First-principles data

KSbN$_2$ (Fd$\bar{3}$m) was studied in r2SCAN, where its median of the energy distribution of optical transitions equals 5.671 eV.

Within r²SCANh, C$_8$H$_6$N$_2$O$_2$S$_4$ (P$\bar{1}$) (at 2 GPa) is found to have a calculated minimum direct energy gap of 1.669 eV.

Within PBEsol, KTaO$_2$ (R3m) is found to have a harmonic mean of the directional hole effective masses of 0.500 mₑ, an arithmetic mean of the Voigt and Reuss shear moduli of 95.48 GPa, a Young's modulus E in the Hill approximation of 238.1 GPa, an elastic stiffness coefficient c$_{11}$ of 349.5 GPa and an elastic stiffness coefficient c$_{12}$ of 100.5 GPa.

LaRuIrAsP (C222$_1$) was studied in r2SCAN, where its lattice parameter along the a axis equals 5.712 angstrom, its b lattice parameter equals 11.50 angstrom, its c lattice constant equals 5.704 angstrom, its density equals 9.540 g/cm³ and its mean nearest-neighbour distance equals 2.523 angstrom.